Simulation summary

With r2SCAN+rVV10, we obtain for SnHgRbTe₃ in Cmcm, no. 63 a field gradient's asymmetry (Rb) of 0.03, a field gradient Vzz (Hg) of -12.4 ×10²¹ V/m² and a field gradient's asymmetry (Hg) of 0.65.
Calculations on Tl₂Rb₂Se₂S in C2/m, no. 12 with r2SCAN+rVV10 shifted to the HSE06 gap yield an onset of direct absorption at 10 per μm of 0.99 eV.
Calculations on a film of Au (100) on Pb₂ZrTiO₆ (110) [perovskite (100)] with r2SCAN+rVV10 with HSE06 band edges (remark: this method failed a lab check: a barrier's change between two metals on one substrate) yield an electron barrier of 1.03 eV and a hole barrier of 2.08 eV.
Calculations on S-site N in Ni₃Cs₂S₄ in P6₃/mmc, no. 194 (site 4e at 0 0 0.15) with DFT-HSE06 yield a transition level above valence band (0/-1) of 1.48 eV and a transition level below conduction band (0/-1) of 0.90 eV.
With DFT-HSE06, we obtain for a random solid solution of La₃Ir₀.₅Sb₀.₅O₇ in Cmcm, no. 63 a calculated band gap of 1.8 eV.
With r2SCAN + spin-orbit coupling, we obtain for AlCo₄La in Cmmm, no. 65 a magnetic anisotropy constant of 0.042 MJ/m³ and a magnetic anisotropy energy of 0.0062 meV per magnetic atom.
With DFT-r2SCAN, we obtain for Zn₂AuCa₂As₃ in P6₃/mmc, no. 194 a field gradient Vzz (Au) of 48.2 ×10²¹ V/m², a field gradient's asymmetry (Au) of 0.00, a quadrupole coupling size (Au) of 637 MHz and a highest NQR line (Au) of 319 MHz.
Calculations on O-site Cl in Hg₂AsO₄F in C2/c, no. 15 (site 8f at 0.14 0.3 0.36, in equilibrium with the phases into which the crystal would decompose) with r2SCAN with HSE06 band edges yield a formation energy with Fermi level at valence band top (charge +1) of -0.21 eV.